Calculated properties

Boltzmann equation in PET-MAD, on a structure that the potential relaxed and DFT didn't run on As₂Ga₂Si (I4̄), temperature: 300, grain: 50 finished: Tr(κ_L)/3 at 300 K (BTE, ML interatomic potential) = 25.88 W/(m·K), lattice thermal conductivity along the most conductive direction at 300 K from the Boltzmann transport equation with a machine-learned potential = 26.06 W/(m·K), lowest principal lattice thermal conductivity (LTC) at 300 K from a phonon BTE calculation with a machine learning potential (MLP) = 25.78 W/(m·K), highest-to-lowest directional ratio of lattice thermal conductivity κ_l at 300 K obtained by solving the BTE with a machine learning potential (MLP) = 1.01, average lattice thermal conductivity without isotope scattering at 300 K from the Boltzmann transport equation with a machine-learned interatomic potential = 26.44 W/(m·K), average phonon linewidth as a percentage of frequency at 300 K from a BTE calculation with a machine learning potential (MLP) = 0.4 %
r2SCAN+rVV10 run on Li4Ag2PbSi (R-3m) finished: intraband plasma frequency maximised over crystal directions = 5.22 eV, difference between the maximum and minimum plasma frequencies = 2.87 eV
r2SCAN+rVV10 with independent particles and HSE06's gap run on BMg₂N₃Zn (R3m) finished: electronic contribution to the relative permittivity at the independent-particle level = 4.21, polarization anisotropy of the absorption onset = 2.87 eV, theoretical maximum solar cell efficiency for a film 500 nm thick = 19.1 %, α(589 nm) = 0.00 per μm
r2SCAN+U run on double perovskite In₂MnNiO₆ finished: magnetic moment = 0.5 μB per atom
DFT-r2SCAN run on titanium gold carbide Ti₃Au₂C₂ (R3̄m) finished: formation energy per atom = -0.8 eV/atom
r2SCAN+rVV10 run on tetragonal Cl₅CsPb₂ finished: formation energy per atom = -1.7 eV/atom
DFT-HSE06 run on calcium manganese antimonide CaMn₂Sb₂ (P3̄m1) finished: calculated band gap E_g = 0.9 eV
DFT-r2SCAN run on titanium carbide Ti₄C₃ (C2/m) finished: formation energy per atom = -0.9 eV/atom